{"compound": "Ni5SiS2", "space_group": "I4/mmm", "system": "neutral S vacancy", "method": "DFT (r2SCAN)", "net magnetic moment of the vacancy supercell relative to the pristine supercell [Bohr magnetons]": 1.07}
{"compound": "natrotantite (Na₂Ta₄O₁₁)", "system": "neutral Vac_O", "method": "DFT (r2SCAN)", "net magnetic moment of the vacancy supercell relative to the pristine supercell [Bohr magnetons]": 0.00}